DFT results

Within r2SCAN, Fe3Co4Ge in Im-3m is found to have a largest atomic moment of 3.12 μB, a magnetisation of 1.97 T, a size of the spin polarisation at Fermi level of 14 % and a lead of parallel spins over the best other order of 194 meV per magnetic atom.